With ωB97M-V/SMD//B3LYP-D4, we obtain for the aqueous cleavage of the Si-H bond of SiH2(GeH3)-H (a cluster model of SiGe) by water (helped by NH3) (3 further explicit waters, etchant at 1 mol/L, associative path) (remark: this method missed its lab check) a complexation free energy at 25 °C (reactant complex minus separated reactants) of 30.3 kJ/mol, a ΔG at 25 °C from the separated reactants to the first transition state (Si–O bond formation with hydrogen transfer) of 78.3 kJ/mol, a Gibbs energy of the addition intermediate at 25 °C measured from the isolated reactants of 61.1 kJ/mol, a Gibbs free energy ΔG at 25 °C of the second transition state, in which the Si–H bond breaks and hydrogen is transferred, referenced to infinitely separated reactants of 97.7 kJ/mol and a Gibbs free energy of the product complex relative to the separated reactants at 25 °C of -29.2 kJ/mol.
Calculations on Ge–Ge bond scission in Ge(GeH3)2(OH)-GeH3 (Ge cluster model) by aqueous OH⁻ in the presence of N(CH3)4⁺ (3 further explicit waters, etchant at 1 mol/L, its parts already together, direct path with no adduct) with LC-ωPBE-D3(BJ)/SMD//B3LYP-D4 (remark: this method missed its lab check) yield a complexation free energy at 25 °C (reactant complex minus separated reactants) of 1.6 kJ/mol, a G_rel of the intermediate after bond scission and attachment of a new group to the center (25 °C, reference: separated reactants) of 59.7 kJ/mol, a TS2 free energy referenced to the free reactants (H-transfer step, T = 25 °C) of 80.8 kJ/mol and a Gibbs free energy of the product complex relative to the separated reactants at 25 °C of 9.1 kJ/mol.
Calculations on the aqueous oxidation of the Si-As bond of SiH2(OH)-AsH2 (a cluster model of arsenic-doped silicon) by ClO⁻ (3 further explicit waters, etchant at 1 mol/L, one-step oxidation) with ωB97M-V/SMD//B3LYP-D4 (remark: this method missed its lab check) yield a complexation free energy at 25 °C (reactant complex minus separated reactants) of 18.1 kJ/mol, a Gibbs energy of the transition state relative to the separated reactants (Si-O forms, As-O forms, Si-As breaks and O-Cl breaks, 25 °C) of 35.5 kJ/mol and a Gibbs free energy of the product complex relative to the separated reactants at 25 °C of -352.4 kJ/mol.
Calculations on aqueous-phase scission of the silicon–germanium bond in Si(GeH3)(OH)2-GeH3 (a molecular model for SiGe) by the OH⁻ ion (no further explicit waters, etchant at 1 mol/L, associative path) with DLPNO-CCSD(T)/CBS//B3LYP-D4 plus ωB97M-V/SMD solvation (remark: this method missed its lab check; with so few waters the separated reactants lie too high, so the etchant seems too reactive) yield a complexation free energy at 25 °C (reactant complex minus separated reactants) of -59.4 kJ/mol, a ΔG at 25 °C from the separated reactants to the first transition state (Si–O bond formation with hydrogen transfer) of 2.4 kJ/mol, a free energy of intermediate 1 (adduct) at 25 °C with respect to the separated reactants of -55.5 kJ/mol, a G_rel of intermediate 2 after bond scission and attachment of a new group to the center (25 °C, reference: separated reactants) of -94.1 kJ/mol, a Gibbs energy ΔG of transition state 3 (hydrogen transfer step) with respect to infinitely separated reactants at 25 °C of -74.1 kJ/mol and a Gibbs free energy of the product complex relative to the separated reactants at 25 °C of -137.3 kJ/mol.